Q: What does GGA-PBEsol give for CsTi$_4$Ge$_4$Te$_4$ in Cmmm?
A: The room-temperature resistivity is 26.0 uOhm cm.

Q: What does r²SCAN give for Sc3ZnAl7Ge in Cmcm?
A: The room-temperature resistivity is 22.4 uOhm cm.

Task: estimate the r²SCAN result for Dy$_2$InGe$_2$ in P4/mbm.
Answer: room-temperature resistivity 52.2 uOhm cm

Task: estimate the GGA-PBEsol result for V$_2$CrFe in Fm$\bar{3}$m.
Answer: room-temperature resistivity 13.7 uOhm cm